{"compound": "Ti substituting for Hf at the (011) twin boundary in monoclinic HfO2", "system": "charge 0, one solute atom per 1.13 nm²", "method": "DD-PBE0", "remark": "not checked against measurements", "ΔE_seg for the lowest-energy segregation site, bulk HfO2 substitutional reference (negative = attractive) [eV]": -0.46}